Computed values

## wurtzite AlN (P6<sub>3</sub>mc), substitutional B on the Al site complexed with the N self-interstitial (B<sub>Al</sub>–N<sub>i</sub>), charge -1, atom: Al with 5 N at 1.85 to 2.16 Å, 2.2 Å from the defect
PBEsol ΔSCF on r2SCAN geometries results
remark: such values missed their lab check, which had only other elements
core-level Al 2p binding-energy shift (relative to the perfect crystal): -0.62 eV